Task: estimate the AM05 result for distrontium diphosphate (Sr₂P₂O₇) (#12).
Answer: enthalpy of formation -2.84 eV/atom

Task: estimate the DFT-PBEsol result for the (1 1 0) ScHfIr₂ surface (#123) (4.4 Å film) (remark: doubtful).
Answer: near-Fermi-level density of states (DOS, window half-width ≈ 0.2 eV) 0.590 states/eV per atom

Task: estimate the DFT-PBEsol result for Re₄FeSi₃ (#140).
Answer: average volume per atom 12.9 A^3/atom

Q: What does SG4 give for ZrNb₃C₂N₂ (#123)?
A: The near-Fermi-level density of states (DOS, window half-width ≈ 0.2 eV) is 0.407 states/eV per atom.

Q: What does r²SCAN+rVV10 give for a sheet of Sn2HfF8 (C2/m) (2 layers)?
A: The conduction band minimum below the vacuum level is 1.98 eV.

Task: estimate the HISS result for an atomically thin sheet of AgCuS₆ (#12) (1 layer).
Answer: calculated energy gap 0.00 eV

Task: estimate the DFT-r2SCAN result for Pb substituting for Bi in BaCuBiTe3 (P-1) (1 in 6) (remark: doubtful).
Answer: substitution energy E_sub -0.46 eV

Task: estimate the DFT-PBEsol result for a neutral Sc-on-Pd antisite defect (site 1 of 5) in Sc₃NbPd₁₂ (#123) (32-atom cell, from the pure elements).
Answer: formation energy E_f 0.89 eV